DFT results

[optB88-vdW//rev-vdW-DF2] the reaction HCN* → CN* + H* on Rh(211) (remark: the same calculation in rev-vdW-DF2 missed its lab check): activation barrier from the adsorbed reactant = 0.41 eV, energy of the transition state relative to the gas-phase reactant = -1.65 eV
[rev-vdW-DF2] MoOCl(a) → MoCl(a) + O(a) on the Mo(110) facet (remark: this method missed its lab check): activation barrier from the adsorbed reactant = 0.50 eV
[r2SCAN+rVV10//rev-vdW-DF2] elementary step *SiOC(CF3)(CHC(CF3)(O)) → *hfac + *Si over Ir(111), hfac: hexafluoroacetylacetonate (remark: the same calculation in rev-vdW-DF2 missed its lab check): activation barrier from the adsorbed reactant = 0.93 eV
[rev-vdW-DF2] elementary step SiHI* + * → SiH* + I* on TaSi2(10-12) with Si termination (remark: this method missed its lab check): activation barrier from the adsorbed reactant = 0.48 eV